Calculated properties

1. Os₂ScPa (space group Fm3̄m): DFT-r2SCAN net moment 0.00 μB/atom
2. Au₅Cu (space group P6̄2m): DFT-r2SCAN net moment 0.00 μB/atom
3. AlRbBr₄ (space group Pnma): DFT-r2SCAN net moment 0.00 μB/atom
4. Ca3Ga3TaSi2O14 (space group P321): DFT-r2SCAN net moment 0.00 μB/atom